DFT results

Within GGA-PBEsol, MnFe5PtCo in Amm2 (at 5 GPa) is found to have a magnetic moment of 2.18 Bohr magnetons per atom.